Task: estimate the r2SCAN+rVV10 result for Tb$_{3}$YS$_{6}$ (R$\bar{3}$).
Answer: density of states effective mass for electrons 4.2 mₑ, conduction band effective density of states N$_{c}$ at room temperature 2.1e+20 cm^-3, gap to the next-higher conduction band 0.00 eV, hole eff. mass 1.2 mₑ, hole DOS effective mass 1.9 mₑ and VB effective density of states at room temperature 6.8e+19 cm^-3

Q: What does r2SCAN meta-GGA give for CaMg3Ag2 (P6/mmm)?
A: The partial DOS of Ca 3d states at E$_{F}$ per eV and Ca atom is 0.55 and the partial DOS of Ag 4d states at E$_{F}$ per eV and Ag atom is 0.023.

Q: What does r2SCAN+rVV10 give for Ca$_{3}$Rh$_{2}$Bi$_{4}$ (C2/m)?
A: The partial DOS of Ca 3d states at E$_{F}$ per eV and Ca atom is 0.21, the partial DOS of Rh 4d states at E$_{F}$ per eV and Rh atom is 0.64, the partial DOS of Bi 6s states at E$_{F}$ per eV and Bi atom is 0.033 and the partial DOS of Bi 6p states at E$_{F}$ per eV and Bi atom is 0.38.

Q: What does r2SCAN meta-GGA give for Ni$_{3}$Zn (Cmmm)?
A: The ⟨q$_{Bader}$⟩(Ni) is -0.09 e and the ⟨q$_{Bader}$⟩(Zn) is 0.28 e.

Task: estimate the r2SCAN meta-GGA result for Tb2TiO5 (Pnma).
Answer: electron band mass 2.50 mₑ

Task: estimate the r2SCAN meta-GGA result for CaTiSb (P4/nmm).
Answer: modulus of the Ti atomic spin moment with SO coupling 1.11 Bohr magnetons

Q: What does r2SCAN meta-GGA give for SrCuSi$_{2}$ (Pnma)?
A: The electric field gradient (EFG) V$_{zz}$ at strontium nuclei is 1.85 ×10²¹ V/m², the asymmetry parameter η of the Sr EFG tensor is 0.64, the absolute value of the nuclear quadrupole coupling constant of strontium is 13.6 MHz, the frequency of the uppermost Sr NQR line is 2.19 MHz, the electric field gradient (EFG) V$_{zz}$ at copper nuclei is -1.81 ×10²¹ V/m² and the asymmetry parameter η of the Cu EFG tensor is 0.67.

Task: estimate the r2SCAN meta-GGA result for Mg$_{2}$AgAl$_{2}$ (C2/m).
Answer: C11 124 GPa, C12 51.4 GPa, C13 43.5 GPa, C22 120 GPa, C23 40.4 GPa and C33 81.8 GPa

Task: estimate the r2SCAN meta-GGA result for Sr$_{2}$PdIn$_{6}$ (P$\bar{3}$m1).
Answer: NN Pd–In separation 2.79 Å and NN Sr–In separation 3.43 Å

Q: What does r2SCAN meta-GGA give for Sc$_{5}$Ru$_{4}$Cd (P4/mmm)?
A: The electric field gradient (EFG) V$_{zz}$ at cadmium nuclei is -4.10 ×10²¹ V/m² and the asymmetry parameter η of the Cd EFG tensor is 0.00.

Task: estimate the r2SCAN meta-GGA result for La2Rh3GeSi4 (P-4m2).
Answer: electric field gradient (EFG) V$_{zz}$ at lanthanum nuclei -5.65 ×10²¹ V/m², asymmetry parameter η of the La EFG tensor 0.83, absolute value of the nuclear quadrupole coupling constant of lanthanum 28.2 MHz, frequency of the uppermost La NQR line 5.59 MHz, electric field gradient (EFG) V$_{zz}$ at germanium nuclei -13.0 ×10²¹ V/m² and asymmetry parameter η of the Ge EFG tensor 0.00

Task: estimate the r2SCAN meta-GGA result for Ca$_{2}$TiIr$_{3}$Ge$_{4}$ (P$\bar{4}$m2).
Answer: hyperbolic bandwidth 0.00 eV and mean imaginary part of the interband dielectric function from 800 to 2500 nm 32

Q: What does r2SCAN meta-GGA give for MgGa$_{6}$Al (P4/mmm)?
A: The B$_{0}$ is 61 GPa.

Task: estimate the r2SCAN meta-GGA result for BaCaMg (P4/nmm).
Answer: ε′(633 nm) -9.0 and imaginary part of the relative permittivity at 633 nm 7.3

Q: What does r2SCAN meta-GGA give for Pd$_{8}$Te (I4/mmm)?
A: The Pd 4d orbital occupancy per atom is 9.3, the E$_{F}$-referenced center of mass of the occupied Pd 4d partial DOS is -2.51 eV, the Te 5s orbital occupancy per atom is 1.7, the E$_{F}$-referenced center of mass of the occupied Te 5s partial DOS is -12.46 eV, the Te 5p orbital occupancy per atom is 3.7 and the E$_{F}$-referenced center of mass of the occupied Te 5p partial DOS is -5.58 eV.

Q: What does r2SCAN meta-GGA give for Ta$_{5}$Rh$_{4}$Ir (P4/mmm)?
A: The Ta 5d orbital occupancy per atom is 3.9, the E$_{F}$-referenced center of mass of the occupied Ta 5d partial DOS is -2.72 eV, the Rh 4d orbital occupancy per atom is 8.2, the E$_{F}$-referenced center of mass of the occupied Rh 4d partial DOS is -3.16 eV, the Ir 5d orbital occupancy per atom is 7.9 and the E$_{F}$-referenced center of mass of the occupied Ir 5d partial DOS is -3.51 eV.

Q: What does r2SCAN meta-GGA give for Mn$_{3}$Fe (Pmmm)?
A: The mean imaginary part of the interband dielectric function from 800 to 2500 nm is 29.

Q: What does r2SCAN meta-GGA give for Ba$_{2}$BiO$_{4}$ (P1)?
A: The C45 is -0.6 GPa, the C46 is 1.6 GPa and the C56 is 1.2 GPa.

Q: What does r2SCAN meta-GGA give for Ir3PtGe4 (Pm)?
A: The NN Ir–Ge separation is 2.45 Å and the NN Pt–Ge separation is 2.49 Å.

Task: estimate the r2SCAN meta-GGA result for ThFe$_{4}$Sb$_{12}$ (Im$\bar{3}$).
Answer: cell volume per atom 22.2 Å3/atom

Task: estimate the r2SCAN with spin–orbit coupling result for KHg$_{2}$InSe$_{4}$ (I222).
Answer: valence-band spin-splitting energy 43 meV, VB spin-splitting coefficient α 0.35 eV Å, conduction-band spin splitting Δ$_{c}$ 0.00 meV and CB spin-splitting coefficient α 0.10 eV Å

Q: What does r2SCAN shifted to the HSE06 gap give for Li$_{4}$NdHo$_{3}$Se$_{8}$ (R$\bar{3}$m) (remark: 4f levels left out)?
A: The computed energy difference ΔE (absorption onset minus band gap) is 1.05 eV, the direct absorption onset at α = 10 μm⁻¹ is 3.44 eV, the 589 nm absorption coefficient due to k-conserving transitions is 0.00 per μm and the photovoltaic efficiency limit of a 0.5 μm film from direct optical transitions is 3.1 %.

Q: What does r2SCAN+rVV10 give for Y$_{4}$PtTeSe$_{2}$ (P2/m)?
A: The optical absorption per unit volume of a small spherical particle in water between 400 and 700 nm is 16 μm²/μm³ and the optical absorption per unit volume of a small spherical particle in water between 700 and 1350 nm is 15 μm²/μm³.

Task: estimate the r2SCAN meta-GGA result for YNi$_{5}$Ge$_{2}$ (Immm).
Answer: reflectance at a wavelength of 450 nm 51 %, reflectance at a wavelength of 550 nm 56 %, reflectance at a wavelength of 633 nm 61 % and reflectance at a wavelength of 650 nm 63 %

Task: estimate the r2SCAN meta-GGA result for ScZrCd6 (P-6m2).
Answer: optical absorption per unit volume of a small spherical particle in water between 400 and 700 nm 20 μm²/μm³ and optical absorption per unit volume of a small spherical particle in water between 700 and 1350 nm 5.5 μm²/μm³

Q: What does HSE06 hybrid DFT give for BaNbV$_{2}$O$_{8}$ (C2/m)?
A: The computed bandgap energy is 0.00 eV.

Q: What does r2SCAN+U give for PbNiAtO$_{6}$ (P312)?
A: The NN Ni–O separation is 2.05 Å, the NN At–O separation is 2.08 Å and the NN Pb–O separation is 2.22 Å.

Q: What does r2SCAN+U give for Fe$_{2}$TiO$_{4}$ (C2/c)?
A: The VB effective density of states at room temperature is 1.9e+20 cm^-3, the energy separation to the next valence band of the same spin is 0.23 eV and the separation of the valence-band edges of the two spin channels is 0.06 eV.

Q: What does HSE06 hybrid DFT give for Tl2IrI2Br4 (C2/m)?
A: The size of the largest magnetic moment inside any iodine atomic sphere is 0.23 Bohr magnetons.

Q: What does r2SCAN+rVV10 give for Sr$_{2}$AuAs (R$\bar{3}$m)?
A: The E(VB) − E(VB−1) is 0.02 eV.

Q: What does r2SCAN+U give for Ce2PaO4Se (P4/mmm)?
A: The modulus of the Ce atomic spin moment with SO coupling is 0.95 Bohr magnetons, the modulus of the Pa atomic spin moment with SO coupling is 0.56 Bohr magnetons and the net spin moment with SOC is 2.85 μB per formula unit.

Task: estimate the r2SCAN meta-GGA result for Ba3Rh2Hg2 (C2/m).
Answer: Ba 5p orbital occupancy per atom 6.0, E$_{F}$-referenced center of mass of the occupied Ba 5p partial DOS -13.93 eV, Rh 4d orbital occupancy per atom 8.7, E$_{F}$-referenced center of mass of the occupied Rh 4d partial DOS -1.96 eV, Hg 5d orbital occupancy per atom 10 and E$_{F}$-referenced center of mass of the occupied Hg 5d partial DOS -7.59 eV